Simulation summary

Compound, Space group, Case, Method, Result, experiment
CsK4GeO3(NH)(NH2), P1, -, DFT (r2SCAN), mass per unit volume 3.16 g/cm^3; formation energy with respect to competing phases 48 meV/atom; E_coh 3.39 eV/atom, -
intermetallic TiTaBi2, P4bm, -, r2SCAN+rVV10, mass per unit volume 11.85 g/cm^3; formation energy with respect to competing phases 60 meV/atom; E_coh 4.68 eV/atom; total density of states (TDOS) at EF 0.50 per eV per atom, -
bismuth indium tungsten selenide (BiInWSe5), P-1, -, r2SCAN+rVV10, mass per unit volume 7.34 g/cm^3; formation energy with respect to competing phases 44 meV/atom; E_coh 3.92 eV/atom; total density of states (TDOS) at EF 0.05 per eV per atom, -
magnesium cobalt sulfide (MgCoS2), P2_1/c, -, r2SCAN+rVV10, mass per unit volume 2.98 g/cm^3; formation energy with respect to competing phases 135 meV/atom; E_coh 4.20 eV/atom, -
Ti2FeSb3, P63/mmc, -, DFT (r2SCAN), mass per unit volume 6.79 g/cm^3; E_coh 3.95 eV/atom; total density of states (TDOS) at EF 0.504 per eV per atom, -
MnWO4(SeO3), P-3, -, r2SCAN+U+rVV10, mass per unit volume 5.94 g/cm^3; formation energy with respect to competing phases 69 meV/atom, -
thorium chromium germanide (ThCr2Ge2), I4/mmm, -, DFT-PBEsol, mass per unit volume 9.00 g/cm^3; formation energy with respect to competing phases 74 meV/atom; total density of states (TDOS) at EF 0.64 per eV per atom, -
AlPO4 (aluminum phosphate), Fd-3m, -, DFT (r2SCAN), mass per unit volume 3.63 g/cm^3; formation energy with respect to competing phases 285 meV/atom; E_coh 5.63 eV/atom, AlPO4 (phase not stated): density = 2566 kg/m³ (298 K)
manganese copper aluminum germanide (Mn4Cu2AlGe), I4mm, -, DFT (r2SCAN), mass per unit volume 6.90 g/cm^3; formation energy with respect to competing phases 67 meV/atom; E_coh 3.65 eV/atom; total density of states (TDOS) at EF 0.43 per eV per atom, -
intermetallic Ni2Cu3, P4_132, -, DFT (r2SCAN), mass per unit volume 9.08 g/cm^3; formation energy with respect to competing phases 64 meV/atom; E_coh 4.13 eV/atom; total density of states (TDOS) at EF 0.84 per eV per atom, -
CoSiTe4, P1, NSP calculation, r2SCAN+rVV10, mass per unit volume 6.25 g/cm^3; E_coh 3.41 eV/atom; total density of states (TDOS) at EF 0.133 per eV per atom, -
calcium aluminum germanide (CaAlGe3), P4/nmm, -, DFT (r2SCAN), mass per unit volume 4.43 g/cm^3; formation energy with respect to competing phases 274 meV/atom; E_coh 3.60 eV/atom; total density of states (TDOS) at EF 0.37 per eV per atom, -